We ran HSE06+D3 on wurtzite-derived Zn2PN3 and found that its computed least direct gap is 5.15 eV.
We ran r2SCANh on K2Te (space group Fm-3m) and found that its lattice constant a is 8.179 Å. Experimentally, K2Te (Fm-3m) has a = 8.15 Å (fluorite, X-ray diffraction).
We ran HLE17 on B3 BeSe (on the r2SCAN structure) and found that its computed band gap is 4.0 eV. In experiments on BeSe (F-43m), the band gap is 4.3 eV (adamantine, 300 K).
When α-Cr2O3 is calculated with PBEsol (remark: of the electrons alone, at long wavelengths), the refractive index is 3.40 and the birefringence is 0.140. In the lab, Cr2O3 (R-3c) shows a refractive index of 2.5 (eskolaite, approximate value).
We ran HSE06 on YAG (Y3Al5O12) and found that its computed least direct gap is 6.29 eV. In the lab, it shows a band gap of 6.5 eV (garnet, 298 K).
When UO2 (space group Fm-3m) is calculated with PBEsol, the lattice constant a is 5.352 Å. Experiment gives it a = 5.47 Å (cubic).
We ran r2SCAN0 on LiAlSi2O6 (space group C2/c) and found that its isotropic shear modulus is 89.7 GPa, its isotropic Young's modulus is 225 GPa, its isotropic Poisson's ratio is 0.257, its elastic constant C11 is 241 GPa, its elastic constant C12 is 104 GPa and its elastic constant C13 is 112 GPa. In the lab, it shows a shear modulus of 72 GPa (spodumene, single crystal, 298 K, isotropic aggregate value) and a Poisson's ratio of 0.26 (spodumene, isotropic Voigt-Reuss-Hill average from single-crystal elastic constants). In the lab, LiAlSi2O6 (keatite type, P41212) shows a Young's modulus of 118 GPa (ceramic).
When YLF (LiYF4) is calculated with r2SCAN+rVV10, the elastic constant C33 is 177 GPa, the elastic constant C44 is 41.0 GPa and the elastic constant C66 is 22.4 GPa. When it is measured, the C33 is 156 GPa (tetragonal, single crystal, 298 K), the C44 is 40.9 GPa (tetragonal, single crystal, 298 K) and the C66 is 17.7 GPa (single crystal).